Crystal; Case; Functional; Remark; Result
amorphous In-Zn oxide (In:Zn = 5:1); "In atom (bonded to 6 O; 3.71 Å from the defect) at an O vacancy with one H 2.8 Å away (charge -1; as H on metal; the missing O was bonded to 2 In and 1 Zn; the metals nearest to the vacant site are In at 1.8 Å, Zn at 1.9 Å, In at 2.5 Å, Zn at 2.7 Å and In at 3.6 Å)"; HSE06 on r2SCAN geometries; "such values missed their lab check, which had only other elements; a learned potential made the glass; it may ionize in a larger cell; metals trap two of the electrons, and in HSE06 such forms are almost never as stable as charge +1"; ¹¹⁵In quadrupole coupling C_Q (eQV_zz/h) -239 MHz
amorphous In-Zn mixed oxide with a molar In-to-Zn ratio of 2:1; In atom (bonded to 5 O at 2.06 to 2.24 Å), quenched structure 3, no defects; r2SCAN meta-GGA; "such values missed their lab check, which had only other elements; a learned potential made the glass; the sign means little, as η is near 1"; "¹¹⁵In quadrupole coupling C_Q (eQV_zz/h) 95 MHz; quadrupolar asymmetry 0.97"
amorphous In-Ga mixed oxide with a molar In-to-Ga ratio of 3:1; In atom (bonded to 6 O at 2.12 to 2.36 Å) (the higher in coupling of 2 such), quenched structure 6, no defects; r2SCAN meta-GGA; "such values missed their lab check, which had only other elements; a learned potential made the glass"; "¹¹⁵In quadrupole coupling C_Q (eQV_zz/h) -125 MHz; quadrupolar asymmetry 0.74"
amorphous In-Ga mixed oxide with a molar In-to-Ga ratio of 2:1; "In atom (bonded to 6 O; 3.86 Å from the defect) at an O vacancy holding one H (charge -1; as H on metal; the missing O was bonded to 1 In and 2 Ga; nearest metals Ga at 1.8 Å, Ga at 2.0 Å, In at 2.4 Å, Ga at 2.8 Å and In at 3.1 Å)"; LAK on r2SCAN geometries; "such values missed their lab check, which had only other elements; a learned potential made the glass; it may ionize in a larger cell; metals trap two of the electrons, and in HSE06 such forms are almost never as stable as charge +1"; ¹¹⁵In quadrupole coupling C_Q (eQV_zz/h) 166 MHz